Calculated properties

tetragonal Ga₄AlN₄As (I-4m2, No. 119) was studied in MACE-MPA-0 (machine-learned potential) (remark: doubtful: it relaxed to a cell whose proportions differ from the given one's by over 8%), where its volume equals 13 Å³/atom.
Within rVV10, monoclinic ordered Sn₀.₅Ge₀.₅S (Pm, No. 6) (remark: doubtful: the gap is so narrow that the bands may be inverted) is found to have a conduction-band effective mass of 0.25 m0.
tetragonal Mg₂AgInSe₄ (I-42m, No. 121) (under biaxial strain of +1.5% in the (100) plane, other dimensions fixed) was studied in PET-OMat-S (machine-learned potential), where its frequency of the lowest Γ-point optical mode (negative values denote imaginary frequencies) equals 45.06 1/cm.
hexagonal MoRu₃Co₂ (P-6m2, No. 187) was studied in DFT-PBEsol, where its net magnetic moment μ equals 0.4 μB per atom.
Within DFT-r2SCAN, ottemannite (Sn₂S₃) (+1.5% [010] uniaxial strain) is found to have a frequency of the lowest Γ-point optical mode (negative values denote imaginary frequencies) of 27.68 1/cm.
orthorhombic ZrTiNiSi₃ (Amm2, No. 38) was studied in DFT-r2SCAN (remark: without LO-TO splitting), where its highest phonon wavenumber at q = 0 (without LO–TO splitting) equals 410 1/cm.
Within HSE06+BSE, Ba2La4SO7 (R3m) (+4.5% biaxial strain in the (0001) plane) is found to have a refractive index at 589 nm including excitonic effects of 2.121.
cubic Cu₃Ni (Pm-3m, No. 221) was studied in DFT (LDA), where its volume equals 11 Å³/atom.
Within DFT-PBEsol, monoclinic Ba₄Se₂BrCl₃ (Cm, No. 8) is found to have a ΔEf of -2.4 eV atom⁻¹.
tetragonal BaRuCuGe₂ (I-4m2, No. 119) was studied in DFT-HSE06 (remark: without LO-TO splitting), where its highest phonon wavenumber at q = 0 (without LO–TO splitting) equals 253 1/cm.
Within GAM, cubic perovskite SrSiO₃ is found to have a ΔEf of -2.3 eV atom⁻¹. Experimentally, SrSiO3 (C2/c) has a formation enthalpy of -1633.9 kJ/mol (298 K).
Mg2NiO3 (Immm) was studied in PBEsol+U, where its net magnetic moment μ equals 0.0 μB per atom.